Compound  Symmetry  System  Theory  Remark  Result
amorphous SiO2 with 4.1 OH per nm²  -  pentakis(dimethylamido)tantalum adsorbed on a full inhibitor layer of acetic acid (bound by AcOH + OH* → C2H3O2* + H2O; 3.4 per nm²), 1.45 nm² cell  transition-state theory on optB88-vdW//r²SCAN+rVV10  not checked against measurements; one patch of a glass that a learned potential made; the slab has a lower form; with estimated vibrations  base-10 logarithm of the rate constant for desorption of the intact molecule in s⁻¹ at 150 °C 11.6
InGaZnO4 in the amorphous phase  -  O atom (neighbours Ga at 1.90 Å (which has 4 O), In at 2.12 Å (5 O), In at 2.30 Å (5 O), In at 2.59 Å (6 O); 3.93 Å from the defect) at an O vacancy (charge +2; the missing O was bonded to 1 In, 1 Ga and 1 Zn; nearest metals In at 2.2 Å, Ga at 2.4 Å, Zn at 2.7 Å, Zn at 2.8 Å and In at 3.2 Å), spectrum broadened by 1 eV, photon energies calibrated using the experimental ZnO peak  LAK with a full core hole on r²SCAN geometries  not checked against measurements; a learned potential made the glass  O K-edge XANES peak height (absolute cross section, peak 1 of 2) 1.43 Mb; oxygen K-edge photoabsorption cross section at peak 2 of 2 0.79 Mb
monoclinic HfO2  P2_1/c, #14  pair made of interstitial N and interstitial H (N_i–H_i), lowest-energy configuration for each charge state  DFT-r2SCAN  the pair may not be bound; not checked against measurements  (3+/2+) defect level above the top of the valence band 1.08 eV; dε(+3/+2)/dP, referenced to the VBM -12 meV/GPa; pressure coefficient of EC − ε(+3/+2) 18 meV/GPa
pristine Ru(0001)  -  reaction HfCl4 → HfCl3* + Cl* at a full inhibitor layer of pivalic acid (bound by tBuCOOH → C5H9O2* + ½ H2; 3.8 per nm²), less one molecule per cell,, in-plane cell area 1.57 nm², pressure of the gas 10 Pa  transition-state theory on r²SCAN+rVV10  not checked against measurements; from a constrained structure, not a true saddle; the inhibitors move aside, over an unknown barrier; the rate leaves out the wait in a deeper state, so may be far too fast; the top may be a constrained point on the way into the layer; with estimated vibrations  log10 of the site-normalized net reaction rate in s⁻¹ at 150 °C, with competing channels neglected -0.5; log10 of the site-normalized net reaction rate in s⁻¹ at 250 °C, with competing channels neglected -0.3; log10 of the site-normalized net reaction rate in s⁻¹ at 350 °C, with competing channels neglected -0.2